Q: What does PBE0-D3(BJ)//ωB97X-D3(BJ) give for the gas-phase dissociative electron attachment e⁻ + n-C3F7 → C3F6 + F⁻ (parent molecule: heptafluoropropyl radical) (remark: not checked against measurements)?
A: The thermochemical threshold energy at 0 K is -0.67 eV.

Q: What does r2SCAN+rVV10 give for a Cl atom (bonded to Mo, and to 2 Cu of the surface; one of 2 alike) of intact adsorbed MoCl5 on bare Cu(111) slab (coverage 1.14 per nm²)?
A: The bond length Cl-Mo is 2.53 Å, the shortest bond length Cl-Cu (to the surface) is 2.42 Å, the longest bond length Cl-Cu (to the surface) is 2.45 Å and the height above the adsorbate-free surface's top heavy atom is 2.1 Å.

Task: estimate the transition-state theory on r2SCAN+rVV10 (no better than guessing on published processes) result for the initial uptake of tricarbonyl(trimethylenemethane)ruthenium after the inhibitor aniline (100 Pa; a full layer wherever it stays) on bare (001) face of TiSi2 in the C54 structure versus a-SiO2 with an areal OH density of 4.1 nm⁻² (precursor at 10 Pa) (remark: this method missed its lab check on sticking probabilities; first steps on ideal surfaces, not a film's selectivity; one patch of a glass that a learned potential made; the reference surface relaxed to a lower form; the slab has a lower form; this approach missed its lab check on selectivity; uptake on TiSi2(001) is rough).
Answer: log10 of the uptake rate on TiSi2(001) over that on SiO2 (150 °C) -40.6

Q: What does LAK on r2SCAN geometries give for an O atom (bonded to 1 Ga and 2 Zn; 3.12 Å from the defect) at an O vacancy holding one H (charge +1; as H on metal; the missing O was bonded to 1 In, 1 Ga and 2 Zn; nearest metals Ga at 1.8 Å, Zn at 2.0 Å, Zn at 2.4 Å, In at 2.6 Å and Zn at 3.5 Å) in amorphous indium gallium zinc oxide with an atomic ratio of In:Ga:Zn = 2:1:3 (remark: such values missed their lab check; a learned potential made the glass)?
A: The quadrupole coupling C_Q of ¹⁷O is -3.68 MHz.

Task: estimate the r2SCAN on HSE06 geometries result for a defect pair of a carbon atom occupying a nitrogen lattice site and a germanium atom occupying a silicon lattice site in β-N4Si3 (charge 0, spin 1/2, on the N site with 3 Si at a mean 1.73 Å, about Cs symmetry, nucleus: Si with 4 N at 1.72 to 1.75 Å, 3.45 Å from the atom with the most spin, mean of 2 alike).
Answer: net spin on the atom (in its Voronoi cell) 0.000 electrons

Task: estimate the rev-vdW-DF2 result for OH adsorbed on Cl-precovered Rh(111) with 6.0 Cl atoms per nm² (1.01 nm² cell).
Answer: shortest bond from adsorbate O to surface Rh 2.09 Å and O-H bond length within the adsorbate 0.98 Å

Task: estimate the r2SCAN on HSE06 geometries result for a ruthenium atom occupying a hafnium lattice site in monoclinic HfO2 (charge +2, spin 1, about C1 symmetry, nucleus: O with 1 Ru at 1.85 Å and 2 Hf at 2.25 to 2.26 Å, 1.85 Å from the atom with the most spin) (remark: in a test radical the isotropic part was over 25% off the all-electron value).
Answer: isotropic ¹⁷O hyperfine coupling a -13.4 MHz and axial ¹⁷O hyperfine coupling b (A∥ = a + 2b) -10.8 MHz

Q: What does scalar-relativistic r2SCAN give for the K + I system (two neutral atoms in free space) (lowest electronic state found)?
A: The energy of the next electron configuration found above the lowest (0.3 Å apart) is 0.53 eV, the energy of the next electron configuration found above the lowest (0.35 Å apart) is 0.34 eV, the energy of the next electron configuration found above the lowest (0.45 Å apart) is 0.89 eV, the energy of the next electron configuration found above the lowest (0.5 Å apart) is 0.16 eV, the energy of the next electron configuration found above the lowest (0.8 Å apart) is 0.01 eV and the energy of the next electron configuration found above the lowest (0.9 Å apart) is 0.84 eV.

Q: What does r2SCAN+rVV10 give for SiH3(NMe2) adsorbed on fluorinated wurtzite ZnO(10-10), with 11.9 F per nm² (coverage 0.75 per nm², intact) (remark: the surface is metastable, as it has a lower form; at best metastable, as a reacted form is lower in r2SCAN+rVV10; a bond of the surface opens)?
A: The net Bader charge on the adsorbate is 0.19 e and the vacuum level shift on adsorption is -1.38 eV.

Task: estimate the RPBE//r2SCAN+rVV10 result for the reaction La* + 3 Cl* + NH3(g) → La vacancy + LaCl3(NH3)(g) at a top La atom (originally bonded to 8 Cl) on LaCl3(10-10) (1.96 nm² cell) (remark: not checked against measurements).
Answer: overall reaction energy per atom removed 1.24 eV

Q: What does r2SCAN+rVV10 give for a coherent, periodic (001) multilayer of perovskite-phase SrTiO3 and BaTiO3 (1 and 1 cation planes in turn, stress-free, space group Cm, pseudocubic axes a ≤ b) (remark: not checked against measurements)?
A: The lattice constant a is 3.951 Å, the lattice constant b is 3.951 Å, the lattice constant c is 3.949 Å, the volume per formula unit is 61.64 Å³, the mean bond angle at the anions that join octahedra is 174.0 degrees and the largest deviation of a cell angle from 90° is 0.1 degrees.

Q: What does PBEsol on rescaled r2SCAN geometries give for a free-standing (10-10) slab, 0.84 nm thick, of MoP (P-6m2) (6 atomic layers, unlike faces with the top one P-terminated, with 9.7 H atoms/nm² adsorbed in an ordered layer on the top face)?
A: The density of states at the Fermi level (per atom of the conductor) is 0.718 states/(eV atom).

Task: estimate the r2SCAN+rVV10//rev-vdW-DF2 result for SiH3OC(CF3)(CHC(CF3)(O))(a) → SiH2OC(CF3)(CHC(CF3)(O))(a) + H(a) on iridium(211) (remark: not checked against measurements; a pose with a barely broken bond is lower).
Answer: reaction energy (each species adsorbed separately) -2.02 eV

Task: estimate the B2GP-PLYP-D3(BJ)//ωB97X-D3(BJ) result for the gas-phase ion-pair formation e⁻ + Mn(EtCp)2 → Mn(EtCp)⁺ + EtCp⁻ + e⁻ (remark: not checked against measurements; a ground state's spin is unsure).
Answer: thermochemical threshold energy at 0 K 7.73 eV

Task: estimate the r2SCAN+rVV10 result for Ce-doped polar orthorhombic ZrO2 (Pca2₁) with Ce on 12.5% of cation sites ((001) film at +2% biaxial strain, one quasi-random Zr28Ce4O64 cell).
Answer: effective coordination number of Ce 6.7, mean bond length of Ce 2.286 Å, effective coordination number of Zr 6.5, mean bond length of Zr 2.159 Å, effective coordination number of O 3.3 and mean bond length of O 2.171 Å

Task: estimate the r²SCAN result for an O atom (bonded to 4 In; 2.85 Å from the defect) at an O vacancy holding two H (charge 0; as two H on metals; the missing O was bonded to 3 In and 1 Ga; nearest metals Ga at 1.8 Å, In at 2.3 Å, In at 2.7 Å, In at 2.7 Å and In at 3.4 Å) in amorphous In-Ga-Zn oxide (In:Ga:Zn = 3:1:1) (remark: such values missed their lab check; a learned potential made the glass; the sign means little, as η is near 1).
Answer: quadrupole coupling C_Q of ¹⁷O 1.81 MHz and field-gradient asymmetry η 0.94